Simulation summary

* otherwise H-covered 3C-SiC(001)-2×1, reaction C2H2(g) → C2H2* (addition to dangling bonds; one C atom bonds to the bare site) at a bare Si atom, Si-H at a neighbouring site, 1.52 nm² periodic surface cell: r2SCAN+rVV10 C-Si distance at the transition state (a bond that the reaction forms) 2.72 Å, lower bound on the transition state's imaginary frequency 203 cm-1